Calculated properties

(101)-oriented alpha-cristobalite SiO$_{2}$ with a silanol number of 4.9 OH/nm2 (all single silanols), reaction O-SiH(NMe2)2* + OH → O-SiH(NMe2)(OH)* + NMe2 (ligand's substitution by a radical; following O-H* + SiH(NMe2)3 → O-SiH(NMe2)2* + HNMe2; the grafted Si is bonded to one O of the surface), 1.63 nm² supercell
functional: HSE06-D3(BJ)//r²SCAN+rVV10 with a CCSD(T) cluster correction
remark: not checked against measurements; a higher saddle may lie on the way; an electron probably moves, or a bond changes, on adsorption; the surface has already gained unpaired spins
activation barrier (from the adsorbed state): 0.25 eV

m-HfO$_{2}$($\bar{1}$11) surface with mixed hydroxylation, 2.3 bridging and 2.3 terminal OH per nm², reaction O-GaEt2* + H2O → O-GaEt(OH)* + C2H6 (co-reactant's ligand exchange; following O-H* + GaEt3 → O-GaEt2* + C2H6; the grafted Ga is bonded to one O and one OH of the surface), 1.31 nm² surface cell
functional: ωB97M-V//r²SCAN+rVV10
remark: r2SCAN+rVV10 missed its lab check on barriers; a higher saddle may lie on the way; the barrier may be largely the molecule's release from another site; the saddle covers only a later part of the step
activation barrier (from the adsorbed state): 1.55 eV
transition-state energy (relative to the separated reactants): 0.14 eV

α-AlF$_{3}$(01$\bar{1}$2) carrying one AlF$_{3}$ adspecies, ligand transfer F* + HI → I* + HF, which hands I to the added Al atom (originally bonded to 5 F), 1.92 nm² surface cell
functional: rev-vdW-DF2//r²SCAN+rVV10
remark: r2SCAN+rVV10 missed its lab check on barriers; the barrier may be largely the molecule's release from another site
activation barrier (from the adsorbed state): 1.45 eV
transition-state energy (relative to the separated reactants): 0.75 eV
reverse barrier (from the adsorbed products): 0.70 eV

diamond(100)-(2×1) with 1 H per dimer carbon (2 per dimer), etch step (*C)2(*CH)CH + HF(g) → (*C)2CHF + *CH2 (HF breaking the C-C dimer bond), 1.01 nm² surface cell
functional: HSE06-D3(BJ)//r²SCAN+rVV10 with a CCSD(T) cluster correction
remark: r2SCAN+rVV10 missed its lab check on barriers
activation barrier (from the adsorbed state): 3.28 eV
transition-state energy (relative to the separated reactants): 3.16 eV
reverse barrier: 1.56 eV